DFT results

compound; system; method; remark; ΔE_rxn of O vacancy filling (½Cl2 reference, charge 0 → +1, EF = EC, negative when favored) [eV]; ΔE_rxn of O vacancy filling (½Cl2 reference, charge +2 → +1, EF = EC, negative when favored) [eV]
Cl on O's site in amorphous InGaZnO4 (cooled at 3 K/ps); at an O site originally bonded to Ga at 1.88 Å, Zn at 2.02 Å, Zn at 2.10 Å, In at 2.29 Å; HSE06 (relaxed in HSE06); "a learned potential made the glass; not checked against measurements; one site in one model; includes a lasting rearrangement of the glass"; -2.12; -1.79